Calculated properties

TaW2 [Fmmm], -0.75% uniaxial strain along [010]
functional: EAM (force field)
E_strain: 0.959 meV/atom
uniaxial tensile stress (negative in compression): -2.483 GPa

KLaSn2O6 [P4/mmm], +3% biaxial strain in the (001) plane, other dimensions held
functional: GGA-PBEsol
E_strain: 24.57 meV/atom
mean in-plane stress (negative in compression): 9.364 GPa